Simulation summary

compound  symmetry  system  method  remark  ionization potential [eV]
MgCd3STe3  R3m  (11-20) surface, 8.9 Å film  DFT-PBEsol  -  5.58
Rb2AgNbS4  Fddd  (100) surface, 5.8 Å film  DFT-HSE06  -  4.30
MgY2F8  C2/m  (001) surface, 8.6 Å film  DFT-HSE06  -  9.52
TiSnPtS6  R3, No. 146  2D form, 3 layers  HSE06+D3  doubtful: the cells may differ in a second way, such as a distortion that only some of them made, so their differences needn't come from the stated change  7.01
Tl2SeCl2Br4 (101) surface  I4/m, No. 87  5.8 Å film  DFT (LDA)  -  6.74
HgZnSSe (11-20) surface  R3m, No. 160  6.0 Å film  DFT-r2SCAN  -  5.92
MgHgZnS3 (010) surface  Imm2, No. 44  4.0 Å film  HSEsol  -  6.52
CdHgZnS3 (100) surface  P2_1, No. 4  12.0 Å film  HISS  -  6.81
Ge3As2P  C2/m  sheet, 2 layers  r²SCAN+rVV10  -  5.19
NaIBr2 (11-20) surface  P6_3/mmc, No. 194  4.6 Å film  DFT (LDA)  -  6.44
PtSiS  -  (100) thin film, about 9 Å thick, with Te for the outermost S  N12-SX  -  4.82
Al5As3Sb2 (010) surface  Imm2, No. 44  10.4 Å film  PBEsol+D3  -  5.11
CdHgZn3Se5 (100) surface  Imm2, No. 44  4.1 Å film  DFT-r2SCAN  -  5.66
FrScSe2 (11-20) surface  P6_3/mmc, No. 194  6.0 Å film  DFT-r2SCAN  -  3.89
In2AlAs3 (110) surface  C222_1, No. 20  16.9 Å film  rMS-RPBEl  -  4.62
CsAlH2 (100) surface  Cmcm, No. 63  8.9 Å film  DFT-HSE06  -  2.46